DFT results

crystal; space group; measured; method; result
Na2PuO4 (sodium plutonium oxide); Pbam; -; r2SCAN shifted to the HSE06 gap; "refractive index at long wavelengths 2.15; electronic permittivity 4.63; refractive index at 589 nm 2.53; birefringence at long wavelengths 0.714; birefringence at 589 nm 1.488; onset of direct absorption at 1 per μm 2.54 eV"
K5LiBi2 intermetallic; P6_3/mmc; -; r2SCAN+rVV10 shifted to the HSE06 gap; "refractive index at long wavelengths 2.70; electronic permittivity 7.28; refractive index at 589 nm 3.51; birefringence at long wavelengths 0.184; birefringence at 589 nm 1.072; onset of direct absorption at 1 per μm 0.83 eV"
Na6ZnSn2 intermetallic; C2/m; -; r2SCAN shifted to the HSE06 gap; "refractive index at long wavelengths 4.06; electronic permittivity 16.5; refractive index at 589 nm 2.93; birefringence at long wavelengths 1.248; birefringence at 589 nm 0.665; onset of direct absorption at 1 per μm 0.74 eV"
C38H38O2; P-1; -; r2SCAN+rVV10 shifted to the HSE06 gap; "refractive index at long wavelengths 1.94; electronic permittivity 3.77; refractive index at 589 nm 2.05; birefringence at long wavelengths 0.466; birefringence at 589 nm 0.644; onset of direct absorption at 1 per μm 1.98 eV"
GaAl3N4; P-43m; -; r2SCAN shifted to the HSE06 gap; "refractive index at long wavelengths 2.07; electronic permittivity 4.30; refractive index at 589 nm 2.12; Abbe number 36; onset of direct absorption at 1 per μm 4.67 eV; computed onset above band gap 0.04 eV"
cobalt(II) niobate; P4_2/mnm; -; r2SCAN+U shifted to the HSE06 gap; "refractive index at long wavelengths 2.38; electronic permittivity 5.67; refractive index at 589 nm 2.51; birefringence at long wavelengths 0.069; birefringence at 589 nm 0.059; Abbe number 14"
TlCdSbCl6; P312; -; r2SCAN+rVV10 shifted to the HSE06 gap; "refractive index at long wavelengths 2.00; electronic permittivity 3.98; refractive index at 589 nm 2.08; birefringence at long wavelengths 0.007; birefringence at 589 nm 0.006; Abbe number 16"
NaNpF5 (sodium neptunium fluoride); C2/c; -; r2SCAN shifted to the HSE06 gap; "refractive index at long wavelengths 1.43; electronic permittivity 2.05; refractive index at 589 nm 1.44; birefringence at long wavelengths 0.041; birefringence at 589 nm 0.041; Abbe number 66"
LiCa4B3N6; Im-3m; -; r2SCAN shifted to the HSE06 gap; "refractive index at long wavelengths 2.03; electronic permittivity 4.11; refractive index at 589 nm 2.09; Abbe number 25; onset of direct absorption at 1 per μm 4.54 eV; computed onset above band gap 1.20 eV"
Sr2AmNbO6 (strontium americium niobium oxide); P2_1/c; -; r2SCAN shifted to the HSE06 gap; "refractive index at long wavelengths 2.07; electronic permittivity 4.29; refractive index at 589 nm 2.16; birefringence at long wavelengths 0.020; birefringence at 589 nm 0.029; Abbe number 11"
AgGaI2Br2; P1; -; r2SCAN+rVV10 shifted to the HSE06 gap; "refractive index at long wavelengths 2.01; electronic permittivity 4.04; refractive index at 589 nm 2.08; birefringence at long wavelengths 0.076; birefringence at 589 nm 0.093; Abbe number 19"
Tl2CaMgCl6 (thallium calcium magnesium chloride); C2/m; -; r2SCAN+rVV10 shifted to the HSE06 gap; "refractive index at long wavelengths 1.87; electronic permittivity 3.51; refractive index at 589 nm 1.91; birefringence at long wavelengths 0.018; birefringence at 589 nm 0.020; Abbe number 30"
RbTlCeCl6 (rubidium thallium cerium chloride); P-31c; -; r2SCAN+rVV10 shifted to the HSE06 gap; "refractive index at long wavelengths 1.83; electronic permittivity 3.35; refractive index at 589 nm 1.94; birefringence at long wavelengths 0.050; birefringence at 589 nm 0.059; onset of direct absorption at 1 per μm 2.63 eV"
LiCa2AcSe4 (lithium calcium actinium selenide); P2/m; -; r2SCAN+rVV10 shifted to the HSE06 gap; "refractive index at long wavelengths 2.31; electronic permittivity 5.32; refractive index at 589 nm 2.44; birefringence at long wavelengths 0.041; birefringence at 589 nm 0.043; onset of direct absorption at 1 per μm 3.25 eV"
Sr3Sn2MoO9 (strontium tin molybdenum oxide); C2/m; -; r2SCAN+U shifted to the HSE06 gap; "refractive index at long wavelengths 2.03; electronic permittivity 4.12; refractive index at 589 nm 2.09; birefringence at long wavelengths 0.054; birefringence at 589 nm 0.068; onset of direct absorption at 1 per μm 3.42 eV"
Na2TlAgF6 (sodium thallium silver fluoride); R3; -; r2SCAN shifted to the HSE06 gap; "refractive index at long wavelengths 1.57; electronic permittivity 2.48; refractive index at 589 nm 1.61; birefringence at long wavelengths 0.000; birefringence at 589 nm 0.003; onset of direct absorption at 1 per μm 3.01 eV"
SrY2Te4 (strontium yttrium telluride); P2/m; -; r2SCAN+rVV10 shifted to the HSE06 gap; "refractive index at long wavelengths 2.63; electronic permittivity 6.94; refractive index at 589 nm 3.04; birefringence at long wavelengths 0.159; birefringence at 589 nm 0.359; onset of direct absorption at 1 per μm 2.52 eV"
olivine-type NaHoGeO4; -; -; r2SCAN shifted to the HSE06 gap; "refractive index at long wavelengths 1.72; electronic permittivity 2.96; refractive index at 589 nm 1.74; birefringence at long wavelengths 0.028; birefringence at 589 nm 0.028; Abbe number 51"
meyerhofferite (CaB3O3(OH)5·H2O); -; refractive index = 1.535 (meyerhofferite, at 589 nm, triclinic crystal); r2SCAN+rVV10 shifted to the HSE06 gap; "refractive index at long wavelengths 1.55; electronic permittivity 2.39; refractive index at 589 nm 1.56; birefringence at long wavelengths 0.054; birefringence at 589 nm 0.055; Abbe number 90"
Bi17W3O33 (bismuth tungsten oxide); P1; -; r2SCAN+U shifted to the HSE06 gap; "refractive index at long wavelengths 2.58; electronic permittivity 6.63; refractive index at 589 nm 2.55; birefringence at long wavelengths 0.240; birefringence at 589 nm 0.334; onset of direct absorption at 1 per μm 1.54 eV"
CrF3·2H2O; P21/c; -; r2SCAN+U+rVV10 shifted to the HSE06 gap; "refractive index at long wavelengths 1.53; electronic permittivity 2.35; refractive index at 589 nm 1.54; birefringence at long wavelengths 0.056; birefringence at 589 nm 0.057; Abbe number 67"
Cs2PbICl3; I4mm; -; r2SCAN+rVV10 shifted to the HSE06 gap; "refractive index at long wavelengths 1.85; electronic permittivity 3.41; refractive index at 589 nm 1.92; birefringence at long wavelengths 0.027; birefringence at 589 nm 0.019; Abbe number 15"
Rb2MnCrS4 (rubidium manganese chromium sulfide); Fddd; -; r2SCAN+rVV10 shifted to the HSE06 gap; "refractive index at long wavelengths 2.15; electronic permittivity 4.64; refractive index at 589 nm 2.38; birefringence at long wavelengths 0.245; birefringence at 589 nm 0.399; onset of direct absorption at 1 per μm 2.34 eV"
C14H16BrNO4; P2_1; -; r2SCAN+rVV10 shifted to the HSE06 gap; "refractive index at long wavelengths 1.78; electronic permittivity 3.16; refractive index at 589 nm 1.85; birefringence at long wavelengths 0.234; birefringence at 589 nm 0.308; Abbe number 12"